When In3Se2S (P3m1) (at 6 GPa) is calculated with r²SCAN+D3(BJ), the calculated bandgap is 1.19 eV.
We ran HSE06+D3(BJ) on S (#12) and found that its calculated bandgap is 1.34 eV. Experiment gives S (Fddd) a band gap of 2.5 eV.
When HfSc3N4 (#65) (-2% strain applied along the [001] axis) is calculated with TM, the calculated bandgap is 0.00 eV.
We ran PBEsol+SOC on CoFeTa2Zr2 (#90) and found that its calculated bandgap is 0.00 eV.